* bare Cu(111) versus amorphous HfO2 with 6.7 OH per nm², initial uptake of dichlorobis(cyclopentadienyl)hafnium with no inhibitor, precursor at 10 Pa: transition-state theory on optB88-vdW//r2SCAN+rVV10 (no better than guessing on published processes) (remark: r2SCAN+rVV10 missed its lab check on sticking probabilities; first steps on ideal surfaces, not a film's selectivity; one patch of a glass that a learned potential made; the limits are for a further step that takes 1 s or no time; this approach missed its lab check on selectivity; uptake on Cu(111) may be too high) lower bound on the base-10 logarithm of the uptake rate on Cu(111) relative to HfO2 at 150 °C -9.2, lower bound on the base-10 logarithm of the uptake rate on Cu(111) relative to HfO2 at 250 °C -10.7, lower bound on the base-10 logarithm of the uptake rate on Cu(111) relative to HfO2 at 350 °C -9.9, upper end of the range of log10(rate on Cu(111) / rate on HfO2) for uptake at 150 °C -2.0, upper end of the range of log10(rate on Cu(111) / rate on HfO2) for uptake at 250 °C -2.6, upper end of the range of log10(rate on Cu(111) / rate on HfO2) for uptake at 350 °C -2.9